According to r²SCAN+U, Li2Mn(O2)3 in R-3 has a net magnetic moment of 0.00 μB per atom.
According to r2SCAN meta-GGA, NiPd2Cu in R-3m has a formation energy of -0.01 eV per atom.
At the r²SCAN+D4 level, C3H3N3Cl4 in P1 shows a density of 1.89 g/cm³ and an energy above competing phases of 387 meV/atom.
At the HSE06+D3 level, BiTeBr in P3m1 shows a net magnetic moment of 0.00 μB per atom.
At the HSEsol level, KLiSnAs2 in I-4m2 shows a formation energy of -0.51 eV per atom.
At the HSE06, on r²SCAN's cells level, CsCuBr2 in Cmcm shows a HSE06 gap's slope with pressure of 126.8 meV per GPa.
According to r²SCAN+rVV10, K2ReBr6 in I4/m has a bulk modulus of 18 GPa.
According to DFT (PBE), NaInO2 in R-3m has a net magnetic moment of 0.00 μB per atom.
According to r2SCAN meta-GGA, Li2PdGa in F-43m has a bulk modulus of 75 GPa.
According to r²SCAN+rVV10, NiMnO3 in P2_12_12_1 has a formation energy of -1.64 eV per atom.
According to DFT (PBE), Ba2ZnAs2 in Ibam has a formation energy of -0.98 eV per atom.
According to HSE06 hybrid DFT, YBiCl6 in P-3 has a calculated band gap of 4.71 eV.